First-principles data

- SrCuTeF (P4/nmm, tetragonal), H interstitial defect (H_i): r²SCAN with HSE06 band edges donor level (1+/0) above Ev 0.62 eV, donor level (1+/0) below Ec 1.92 eV, acceptor level (0/1−) above Ev 0.88 eV, acceptor level (0/1−) below Ec 1.67 eV
- alpha-quartz silicon dioxide (P3_221, trigonal), B-N pair (B_Si–N_O): PBE0 (remark: B_Si–N_O(+3) may not be converged; B_Si–N_O(+2) has rearranged away from the named sites; the host may rearrange around B_Si–N_O(+2); the host may rearrange around B_Si–N_O(+3)) triple donor level (3+/2+) above Ev 0.54 eV
- Ba2ZnN2 (I4/mmm, tetragonal), Al incorporated on the Zn sublattice (Al_Zn): r²SCAN with HSE06 band edges donor level (1+/0) above Ev 0.98 eV, donor level (1+/0) below Ec 0.29 eV
- HfO2 (Pca21), Mg on Hf's site next to Ti on Hf's site: HSE06 (remark: the host may rearrange around Mg_Hf–Ti_Hf(+1); a lower state of Mg_Hf–Ti_Hf(+1) may be missing; the host may rearrange around Mg_Hf–Ti_Hf(0)) donor level (1+/0) above Ev 0.71 eV, donor level (1+/0) below Ec 5.38 eV
- ZnPdF6 (R-3), F vacancy: DD-RSH-CAM donor level (1+/0) above Ev 2.66 eV, donor level (1+/0) below Ec 4.06 eV, acceptor level (0/1−) above Ev 6.66 eV, acceptor level (0/1−) below Ec 0.05 eV
- NaLuS2 (sodium lutetium sulfide) (R-3m, rhombohedral), F incorporated on the S sublattice (F_S): HSE06 (remark: further charges may be stable) donor level (1+/0) above Ev 3.23 eV, donor level (1+/0) below Ec 0.05 eV
- ZnSeO3 (Pnma), O vacancy, site 8d at 0.19 0.08 0.37: HSE06 (remark: further charges may be stable) double donor level (2+/1+) above Ev 1.74 eV, double donor level (2+/1+) below Ec 3.44 eV, donor level (1+/0) above Ev 2.03 eV, donor level (1+/0) below Ec 3.14 eV, transition level (0/2−) above Ev 3.45 eV, transition level (0/2−) below Ec 1.73 eV
- AgAuCl4 (C2/c), Pr on Ag's site: r²SCAN+rVV10 with HSE06 band edges (remark: 4f levels left out) double donor level (2+/1+) above Ev 0.83 eV, double donor level (2+/1+) below Ec 0.94 eV, donor level (1+/0) above Ev 1.52 eV, donor level (1+/0) below Ec 0.25 eV
- Ruddlesden–Popper Sr3Ti2O7 (I4/mmm, tetragonal), Li incorporated on the Sr sublattice (Li_Sr), Wyckoff 4e, x = 0, y = 0, z = 0.18: HSE06 (remark: further charges may be stable) double donor level (2+/1+) above Ev 1.04 eV, double donor level (2+/1+) below Ec 2.42 eV, transition level (1+/1−) above Ev 1.07 eV, transition level (1+/1−) below Ec 2.38 eV
- stannite Cu2BeSnS4, Sm on Cu's site: r²SCAN with HSE06 band edges (remark: further charges may be stable; 4f levels left out) transition level (2+/0) above Ev 0.67 eV, transition level (2+/0) below Ec 0.48 eV
- cubic cadmium telluride, In incorporated on the Cd sublattice (In_Cd): HSE06 donor level (1+/0) above Ev 1.56 eV, donor level (1+/0) below Ec 0.01 eV; vs experiment: CdTe (F-43m): defect level below the conduction band = 14.5 meV (for In, donor, Cd site, Hall effect), defect level below the conduction band = 14 meV (for In, donor)
- ordered In0.875Ga0.125P (F-43m, cubic), Si incorporated on the Ga sublattice (Si_Ga): HSE06 donor level (1+/0) above Ev 1.41 eV, donor level (1+/0) below Ec 0.00 eV
- Sr9Cu2Zn4O14 (C2/m), O vacancy, site 4i at 0.08 0 0.59: DD-RSH-CAM double acceptor level (1−/2−) above Ev 4.74 eV, double acceptor level (1−/2−) below Ec 0.05 eV
- ordered Hg0.5Cd0.5S (Pmn2_1, orthorhombic), F incorporated on the S sublattice (F_S), Wyck. 2a, frac. coords. 0 0.42 0.12: r²SCAN+rVV10 with HSE06 band edges donor level (1+/0) above Ev 1.23 eV, donor level (1+/0) below Ec 0.01 eV
- GeSb4S7 (P2_1/m, monoclinic), Ga incorporated on the Ge sublattice (Ga_Ge): DD-RSH-CAM transition level (1+/1−) above Ev 1.06 eV, transition level (1+/1−) below Ec 0.54 eV
- BaBi2O6 (P-31m, trigonal), O self-interstitial (O_i): HSE06 donor level (1+/0) above Ev 1.80 eV, donor level (1+/0) below Ec 1.02 eV